When Zn at the Σ11 (332)[1-10] symmetric tilt grain boundary in bcc Mo (substituting for Mo 2.5 Å from the boundary plane, one solute atom per 0.93 nm²) is calculated with r²SCAN (remark: this method missed its lab check), the segregation energy ΔE_seg from a bulk Mo substitutional site (negative if bound) is -0.25 eV.